Computed values

1. FeIr6Pt (space group P4/mmm), neutral Ir vacancy (next to 2 Fe, 8 Ir and 2 Pt), 32-atom cell: DFT-PBEsol mean outward shift of the defect site's first shell of neighbours -0.034 Å, largest shift of a host atom 0.078 Å